Within HSE06 on r2SCAN geometries, an O atom (bonded to 3 In and 1 Zn; 3.82 Å from the defect) at interstitial H (charge -1; as a hydroxyl; nearest metals In at 2.5 Å, Zn at 2.6 Å, In at 2.6 Å, Ga at 2.8 Å and Zn at 2.8 Å) in a-InGaZnO4 model prepared by cooling at 3 K/ps (remark: such values missed their lab check; a learned potential made the glass; it may ionize in a larger cell; metals trap two of the electrons, and in HSE06 such forms are almost never as stable as charge +1) is found to have an oxygen-17 quadrupolar coupling C_Q of 2.24 MHz.